compound & system & method & Al-N Wiberg bond order (bond to the leaving group) & intrinsic atomic orbital charge on the central Al [e] & intrinsic atomic orbital charge on the leaving N [e] \\
\hline
transition state 2 of the aqueous-phase AlF$_2$(H$_2$O)-NHAl(OH)$_2$(H$_2$O) + HF reaction (Al–N scission, cluster model of AlN) & 3 further explicit waters, etchant at 1 mol/L, a path on which the metal first binds the new group; at this point: Al-N breaks and H transfer & ωB97M-V/SMD//B3LYP-D4 & 0.10 & 1.62 & -1.07 \\